Calculated properties

Er-doped polar orthorhombic Hf$_{0.5}$Zr$_{0.5}$O$_{2}$ (Pca2₁) with Er on 6.25% of cation sites and charge-compensating vacancies on 1.56% of O sites ((111) film with ε$_{xx}$ = ε$_{yy}$ = 0% in the film plane, one Hf$_{15}$Zr$_{15}$Er$_{2}$O$_{63}$ SQS supercell, homogeneous reversal via space group Pbcm, O atoms traversing the cation planes) was studied in LDA (remark: the same calculation in r2SCAN+rVV10 missed its lab check; real films switch at far lower fields), where its forward-switching intrinsic E$_{c}$, from the steepest gradient of the energy–polarization path equals 18.8 MV/cm and its E$_{c}$,int from the path's maximum slope, backward direction equals 17.4 MV/cm.

Be-doped polar orthorhombic ZrO$_{2}$ (Pca2₁) with Be on 3.12% of cation sites and charge-compensating vacancies on 1.56% of O sites ((111) layer under equibiaxial strain of 0%, one Zr$_{31}$BeO$_{63}$ special quasi-random cell, domain-wall-free polarization reversal through the tetragonal phase) was studied in PBEsol (remark: the same calculation in r2SCAN+rVV10 missed its lab check; real films switch at far lower fields), where its forward-switching intrinsic E$_{c}$, from the steepest gradient of the energy–polarization path equals 6.9 MV/cm and its E$_{c}$,int from the path's maximum slope, backward direction equals 15.0 MV/cm.